Simulation summary

## HfTaNbC3 (P4mm, tetragonal), neutral carbon vacancy defect (next to 1 Hf, 4 Nb and 1 Ta), 48-atom cell
r2SCAN+SOC results
density of electronic states g(E) within roughly 0.4 eV on either side of the Fermi level: 0.285 states/eV per atom

## Ba2Cu4SnSb3 (P-4m2), neutral Sb vacancy (5-fold site), 30-atom cell
HSE06 hybrid DFT results
density of electronic states g(E) within roughly 0.4 eV on either side of the Fermi level: 0.297 states/eV per atom

## SrZnBi2 (I4/mmm, tetragonal), neutral interstitial carbon, 32-atom cell
r2SCAN meta-GGA results
density of electronic states g(E) within roughly 0.4 eV on either side of the Fermi level: 0.236 states/eV per atom

## MoN (P31c, trigonal)
r2SCAN meta-GGA results
density of electronic states g(E) within roughly 0.4 eV on either side of the Fermi level: 0.362 states/eV per atom

## NbIrNiZn (I-4m2), Cu substituting for Ni, 1 in 8
HSE03 results
remark: doubtful: the average over energy may be far from the value at the Fermi level itself, and can even change the other way
density of electronic states g(E) within roughly 0.4 eV on either side of the Fermi level: 0.312 states/eV per atom

## Y5SnS4 (I4/m, tetragonal), bromine substituting for sulfur, 1 in 12
GGA-PBEsol results
density of electronic states g(E) within roughly 0.4 eV on either side of the Fermi level: 0.400 states/eV per atom

## FeRh2S4 (I41/amd)
SCAN+rVV10 results
density of electronic states g(E) within roughly 0.4 eV on either side of the Fermi level: 0.580 states/eV per atom

## Ti4Ni7AgAl4 (P-43m, cubic)
r2SCAN meta-GGA results
density of electronic states g(E) within roughly 0.4 eV on either side of the Fermi level: 0.701 states/eV per atom